[r²SCAN] Sc4InSiN2 (P-6m2): nearest-neighbour bond length d(Sc–N) = 2.21 Å, nearest-neighbour bond length d(Sc–Si) = 2.82 Å, nearest-neighbour bond length d(Sc–In) = 3.14 Å